Simulation summary

hybrid DFT (HSE06) predicts that a 2D slab of Mn2GeI6 (#162) (2 monolayers) (remark: not the ground state) has a computed band gap of 3.43 eV.

DFT (r2SCAN) predicts that a neutral indium-on-gallium antisite (In_{Ga}) (site 1 of 4) in MgIn2Ga9 (#123) (24-atom host supercell) (remark: doubtful: it relaxed to a cell whose proportions differ from the given one's by over 8%) has a density of states within about 0.4 eV of the Fermi level of 0.388 states/eV per atom.

DFT (r2SCAN) predicts that the Hf4ZrC2N3 (110) surface (#107) (4.6 Å thick film) has a surface energy of 1.79 J/m².

DFT (r2SCAN) predicts that cobalt at the chromium position (Co_{Cr}) in CrIr7 (#225) (site fraction 1/4) has a density of states within about 0.4 eV of the Fermi level of 0.812 states/eV per atom, a spin polarisation near the Fermi level of 13.72 % and a largest spin moment on one atom of 2.510 μB.